First-principles data

Calculations on SiHCl3 adsorbed on Si0.5Ge0.5(100)-(2×1), with one H on each dimer atom (coverage 0.82 per nm², intact) with r²SCAN+rVV10 (remark: one random arrangement of the alloy) yield a d<sub>min</sub>(Si_ads···H_surf), nonbonded of 2.97 Å, a largest-magnitude change in Si-Cl bond length on adsorption (signed) of 0.004 Å and a largest-magnitude change in Si-H bond length on adsorption (signed) of 0.003 Å.

With r²SCAN+rVV10, we obtain for SiHMe3 adsorbed on Ge(100)-(2×1), with one H on each dimer atom (not dissociated, surface concentration 0.78E14 cm-2) a d<sub>min</sub>(Si_ads···H_surf), nonbonded of 3.09 Å.